r2SCAN+rVV10 gives a neutral Pt vacancy in Pd2PtBi2Sb (space group P63/mmc) (Pt-rich) an E_f of 0.60 eV.

r2SCAN predicts that a neutral oxygen monovacancy (V_O) in cubic KBa4Sr3Ir4Ta4O24 (space group #215) (O-rich) has an E_f of 4.37 eV.

r2SCAN gives a neutral oxygen monovacancy (V_O) in tetragonal Sr8NiFe6RhO24 (space group #123) (O-rich) an E_f of 0.91 eV.

r2SCAN gives a neutral manganese monovacancy (v_Mn) in triclinic Mg6VMn3Fe5H30 (space group #1) (Mn-rich) an E_f of 0.71 eV.

r2SCAN+rVV10 predicts that a neutral oxygen monovacancy (V_O) in rhombohedral Na12Fe12Te7SeO48 (space group #148) (O-rich) has an E_f of 2.73 eV.

r2SCAN predicts that a neutral tantalum monovacancy (V_Ta) in monoclinic Yb2AlTaO6 (space group #14) (Ta-rich) has an E_f of 0.15 eV.

r2SCAN gives a neutral oxygen monovacancy (v_O) in tetragonal CuPdVO6 (space group #102) (O-rich) an E_f of 0.51 eV.

r2SCAN predicts that a neutral O vacancy in CoGeTeO6 (space group P42nm) (O-rich) has an E_f of 2.43 eV.